Computed values

Task: estimate the ωB97M-V/SMD//B3LYP-D4 with no outer waters result for [V(H3SiO4)(H2O)5]2+ (solvent: water) (octahedral, triplet, ligand bound by 1 O, protonated at O ×3; ligand, in any protonation state: silicate).
Answer: HOMO level -10.120 eV, lowest unoccupied molecular orbital (LUMO) energy (state may be diffuse) -0.623 eV, ΔG_solv (implicit solvent) -903.8 kJ/mol and μ (center-of-mass origin) 15.19 D

Q: What does ωB97M-V/SMD//B3LYP-D4 with no outer waters give for aqueous [Cu(C5H10NO2S)(H2O)3]⁺ (octahedral, doublet, ligand bound by 1 amine N, 1 carboxyl O and 1 thioether S; ligand, in any protonation state: L-methioninate)?
A: The HOMO level is -8.793 eV, the lowest unoccupied molecular orbital (LUMO) energy (state may be diffuse) is -0.616 eV, the ΔG_solv (implicit solvent) is -385.8 kJ/mol and the μ (center-of-mass origin) is 18.69 D.

Q: What does ωB97M-V/SMD//B3LYP-D4 with no outer waters give for the [Pb(C5H7O2)(OH)] species in an aqueous medium (distorted trigonal pyramidal, singlet, ligand bound by 2 carbonyl O; ligand, in any protonation state: acetylacetonate)?
A: The HOMO level is -8.759 eV, the lowest unoccupied molecular orbital (LUMO) energy (state may be diffuse) is 0.717 eV, the ΔG_solv (implicit solvent) is -87.6 kJ/mol and the dipole magnitude is 4.80 D.

Task: estimate the ωB97M-V/SMD//B3LYP-D4 with no outer waters result for the [Co(C5HF6O2)(H2O)4]⁺ cation in water (octahedral, quartet, ligand bound by 2 carbonyl O; ligand, in any protonation state: hexafluoroacetylacetonate).
Answer: HOMO level -9.538 eV, lowest unoccupied molecular orbital (LUMO) energy (state may be diffuse) -0.305 eV, ΔG_solv (implicit solvent) -337.0 kJ/mol and μ (center-of-mass origin) 19.51 D

Q: What does ωB97M-V/SMD//B3LYP-D4 with no outer waters give for the aqueous species TeF5(OH)²⁻ (distorted octahedral, singlet)?
A: The HOMO level is -9.067 eV, the lowest unoccupied molecular orbital (LUMO) energy (state may be diffuse) is 0.814 eV, the ΔG_solv (implicit solvent) is -824.5 kJ/mol and the μ (center-of-mass origin) is 3.88 D.

Q: What does ωB97M-V/SMD//B3LYP-D4 with no outer waters give for aqueous [Ca(C6H5O7)(OH)(H2O)3]²⁻ (distorted capped trigonal prismatic, singlet, ligand bound by 1 alcohol OH and 2 carboxyl O, protonated at coordinated alcohol O; ligand, in any protonation state: citrate)?
A: The HOMO level is -9.423 eV, the lowest unoccupied molecular orbital (LUMO) energy (state may be diffuse) is 0.647 eV, the ΔG_solv (implicit solvent) is -854.3 kJ/mol and the μ (center-of-mass origin) is 22.68 D.

Q: What does ωB97M-V/SMD//B3LYP-D4 with no outer waters give for the aqueous species WO3(C9H6NO)(OH)²⁻ (distorted octahedral, singlet, ligand bound by 1 phenolic O and 1 ring N; ligand, in any protonation state: 8-hydroxyquinolinate)?
A: The HOMO level is -7.654 eV, the lowest unoccupied molecular orbital (LUMO) energy (state may be diffuse) is 0.337 eV, the ΔG_solv (implicit solvent) is -906.1 kJ/mol and the μ (center-of-mass origin) is 19.40 D.

Q: What does ωB97M-V/SMD//B3LYP-D4 with no outer waters give for the aqueous species WO2(C7H4O3)(OH)2²⁻ (distorted octahedral, singlet, ligand bound by 1 carboxyl O and 1 phenolic O; ligand, in any protonation state: salicylate)?
A: The HOMO level is -8.125 eV, the lowest unoccupied molecular orbital (LUMO) energy (state may be diffuse) is 0.858 eV, the ΔG_solv (implicit solvent) is -789.4 kJ/mol and the μ (center-of-mass origin) is 10.62 D.

Q: What does ωB97M-V/SMD//B3LYP-D4 with no outer waters give for [Pt(C2H7NO)2]2+ (solvent: water) (square planar, singlet, ligand bound by 2 alcohol OH and 2 amine N, protonated at coordinated alcohol O ×2; ligand, in any protonation state: ethanolamine)?
A: The HOMO level is -9.900 eV, the lowest unoccupied molecular orbital (LUMO) energy (state may be diffuse) is 0.659 eV, the ΔG_solv (implicit solvent) is -818.6 kJ/mol and the μ (center-of-mass origin) is 2.90 D.

Q: What does ωB97M-V/SMD//B3LYP-D4 with no outer waters give for the aqueous species B(C6H5O7)(OH)⁻ (tetrahedral, singlet, ligand bound by 1 alcohol O and 2 carboxyl O, protonated at carboxyl O; ligand, in any protonation state: citrate)?
A: The HOMO level is -10.137 eV, the lowest unoccupied molecular orbital (LUMO) energy (state may be diffuse) is 0.786 eV, the ΔG_solv (implicit solvent) is -240.5 kJ/mol and the μ (center-of-mass origin) is 5.20 D.

Q: What does ωB97M-V/SMD//B3LYP-D4 with no outer waters give for [La(HSO4)(H2O)7]2+ (solvent: water) (square antiprismatic, singlet, ligand bound by 1 sulfuryl O, protonated at sulfuryl O; ligand, in any protonation state: sulfate)?
A: The HOMO level is -10.757 eV, the lowest unoccupied molecular orbital (LUMO) energy (state may be diffuse) is 0.206 eV, the ΔG_solv (implicit solvent) is -1193.1 kJ/mol and the μ (center-of-mass origin) is 34.62 D.

Q: What does ωB97M-V/SMD//B3LYP-D4 with no outer waters give for aqueous [MoOCl2(OH)3]²⁻ (distorted octahedral, doublet)?
A: The HOMO level is -8.442 eV, the lowest unoccupied molecular orbital (LUMO) energy (state may be diffuse) is 0.339 eV, the ΔG_solv (implicit solvent) is -797.0 kJ/mol and the μ (center-of-mass origin) is 0.95 D.

Q: What does ωB97M-V/SMD//B3LYP-D4 with no outer waters give for [Cr(C2H8N2)(OH)(H2O)3]2+ (solvent: water) (octahedral, quartet, ligand bound by 2 amine N; ligand, in any protonation state: ethylenediamine)?
A: The HOMO level is -10.053 eV, the lowest unoccupied molecular orbital (LUMO) energy (state may be diffuse) is 0.409 eV, the ΔG_solv (implicit solvent) is -902.4 kJ/mol and the μ (center-of-mass origin) is 9.40 D.

Task: estimate the ωB97M-V/SMD//B3LYP-D4 with no outer waters result for the [Hf(C4H6NO4)(OH)3(H2O)2] species in an aqueous medium (distorted octahedral, singlet, ligand bound by 1 carboxyl O, protonated at amine N; ligand, in any protonation state: L-aspartate).
Answer: HOMO level -10.228 eV, lowest unoccupied molecular orbital (LUMO) energy (state may be diffuse) 0.725 eV, ΔG_solv (implicit solvent) -251.0 kJ/mol and dipole magnitude 12.29 D

Task: estimate the ωB97M-V/SMD//B3LYP-D4 with no outer waters result for [La(C4H5O6)(H2O)7]2+ (solvent: water) (square antiprismatic, singlet, ligand bound by 1 carboxyl O, protonated at alcohol O ×2 and carboxyl O; ligand, in any protonation state: L-tartrate).
Answer: HOMO level -10.324 eV, lowest unoccupied molecular orbital (LUMO) energy (state may be diffuse) 0.320 eV, ΔG_solv (implicit solvent) -984.3 kJ/mol and μ (center-of-mass origin) 14.88 D

Q: What does ωB97M-V/SMD//B3LYP-D4 with no outer waters give for the [Cr(NO3)2(H2O)4]⁺ cation in water (octahedral, quartet, ligand bound by 2 O; ligand, in any protonation state: nitrate)?
A: The HOMO level is -11.112 eV, the lowest unoccupied molecular orbital (LUMO) energy (state may be diffuse) is -0.363 eV, the ΔG_solv (implicit solvent) is -441.2 kJ/mol and the μ (center-of-mass origin) is 22.97 D.